revTPSS gives the (11-20) surface of Ga5PAs4 (R3m) (4.0 Å film) (remark: doubtful: it includes the strain energy of another functional's geometry) a surface energy of 0.49 J/m².
GGA-PBE predicts that the (0001) surface of β-MoSi2 (P6222) (13.1 Å film) has a surface energy of 2.01 J/m².
WC predicts that the (110) surface plane of chalcopyrite zinc tin arsenide (10.3 Å film) (remark: doubtful: it includes the strain energy of another functional's geometry) has a surface energy of 0.65 J/m².
r²SCAN gives the (110) surface plane of orthorhombic NiIn₄ (#68) (10.9 Å film) (remark: doubtful: it includes the strain energy of another functional's geometry) a surface energy of 0.75 J/m².
GGA-PBE predicts that the (001) surface plane of orthorhombic HfTiN₂ (#59) (12.5 Å film) has a surface energy of 2.78 J/m².
PET-OMat-S (machine-learned potential) predicts that the (110) surface of Li2AgSn (Fm-3m) (4.6 Å film) has a surface energy of 0.50 J/m².
GGA-PBEsol predicts that the (010) surface of Cd3ZnS2Se2 (Cm) (8.3 Å film) has a surface energy of 0.34 J/m².
GGA-PBE gives the (010) surface plane of orthorhombic TaNb₃Ru₄ (#65) (18.0 Å film) a surface energy of 2.82 J/m².
r²SCAN gives the (001) surface of HfTiO4 (C2/m) (19.6 Å film) a surface energy of 0.68 J/m².
GGA-PBEsol predicts that the (110) surface of RuAl2 (I4/mmm) (13.4 Å film) (remark: doubtful: it includes the strain energy of another functional's geometry) has a surface energy of 1.98 J/m².
PET-OMat-S (machine-learned potential) gives the (001) surface plane of orthorhombic palladium monosilicide (9.2 Å film) a surface energy of 1.35 J/m².
PET-OMAD-S (machine-learned potential) predicts that the (100) surface plane of orthorhombic HfMoN₂ (#58) (10.1 Å film) has a surface energy of 2.08 J/m².